[PBEsol] Nb2Fe3Al (P4/mmm): E_f = -0.24 eV per atom
[r²SCAN] Mg2TaO3 (P-3m1, No. 164): cell parameter a = 2.896 angstrom, c = 8.015 angstrom, density = 7.920 g/cm³, mean NN distance = 2.095 angstrom